AuAg5 (P-62m), (10-10) surface, 4.3 Å film by r2SCAN (remark: doubtful) → density of electronic states g(E) within roughly 0.2 eV on either side of the Fermi level 0.333 states/eV per atom
1T-tantalum ditelluride (P-3m1), 2D sheet, thickness 1 layer by LDA (VWN) → density of electronic states g(E) within roughly 0.2 eV on either side of the Fermi level 0.722 states/eV per atom
Rh5Sn(010) surface (Cmmm), 11.6 Å thin film by r²SCAN+SOC → density of electronic states g(E) within roughly 0.2 eV on either side of the Fermi level 1.231 states/eV per atom
Mo2RuNi(100) surface (I4/mmm), 3.8 Å thin film by HISS (remark: doubtful) → density of electronic states g(E) within roughly 0.2 eV on either side of the Fermi level 0.650 states/eV per atom
ScV2B6(10-10) surface (P6/mmm), 18.1 Å thin film by HSEsol → density of electronic states g(E) within roughly 0.2 eV on either side of the Fermi level 0.192 states/eV per atom
CaBe2Ge2-type SrPd2Sb2(100) surface, 9.3 Å thin film by HSE06 → density of electronic states g(E) within roughly 0.2 eV on either side of the Fermi level 0.354 states/eV per atom
AgCuAu2Sn2(010) surface (Cmme), 13.3 Å thin film by PBEsol → density of electronic states g(E) within roughly 0.2 eV on either side of the Fermi level 0.421 states/eV per atom
LuZn2 (Imma) by HSE06 → density of electronic states g(E) within roughly 0.2 eV on either side of the Fermi level 0.382 states/eV per atom